DFT results

According to PBEsol on HSE06 geometries, a defect pair of a substitutional platinum impurity and a substitutional boron impurity in c-Si (charge 0, spin 1/2, about C3v symmetry, nucleus: Si with 1 B at 2.07 Å and 3 Si at 2.38 to 2.40 Å, 2.07 Å from the atom with the most spin, mean of 3 alike) has a net spin on the atom (in its Voronoi cell) of 0.017 electrons.

According to harmonic transition-state theory on optB88-vdW//rev-vdW-DF2, the N-transfer step from adsorbed CH$_{2}$N to the Mo(321) surface, CH$_{2}$N* → CH$_{2}$* + N* (remark: the same calculation in rev-vdW-DF2 missed its lab check on barriers) has a log10 of the forward rate constant in s⁻¹ (200 °C) of 6.9, a log10 of the forward rate constant in s⁻¹ (300 °C) of 8.0, a log10 of the forward rate constant in s⁻¹ (400 °C) of 8.8 and a log10 of the backward rate constant in s⁻¹ (300 °C, per site at unit coverages) of 4.8.